Simulation summary

crystal  symmetry  system  method  remark  result  experiment
rhombohedral barium bismuthate  -  +1.6% uniaxial strain along [0001], other dimensions held  r2SCAN meta-GGA  -  minimum optical phonon frequency ω_min at the Γ point (imaginary modes negative) -39.47 cm^-1  -
P2SSe2  R-3m  -  r²SCAN+D3(BJ)  -  enthalpy of formation 0.0 eV/atom  -
NiAu2In4  R-3m, no. 166  -  MS1  -  D(E) averaged from about 0.2 eV below to about 0.2 eV above E_F 0.402 states/eV per atom  -
BaMgPO4F  C2/c, no. 15  -  TM  -  enthalpy of formation -3.0 eV/atom  -
SrTl2P2  C2/m  -  DFT (PBEsol)  doubtful: it relaxed to a cell whose proportions differ from the given one's by over 8%  D(E) averaged from about 0.4 eV below to about 0.4 eV above E_F 0.078 states/eV per atom; maximum zone-centre phonon frequency ω_max of the modelled cell 273.6 cm^-1  -
FePt2Ni  P4/mmm  -0.5% biaxial strain in the (001) plane  r2SCAN meta-GGA  -  lattice strain Δd/d_0 of the (001) planes 0.589 %  -
ZrNi6Al  P4/mmm  +3% biaxial strain in the (110) plane  MACE-MPA-0 (machine-learned potential)  -  energy relative to the unstrained structure 21.14 meV atom⁻¹; average in-plane stress (σ_xx + σ_yy)/2 (tensile > 0) 8.934 GPa  -
rock-salt calcium oxide  -  +1.6% uniaxial strain along [110], other dimensions held  TPSSh  -  calculated min. direct gap 5.061 eV  unstrained CaO (NaCl type, Fm-3m): smallest direct gap 6.88 eV (single crystal, 2 K, direct gap at X point)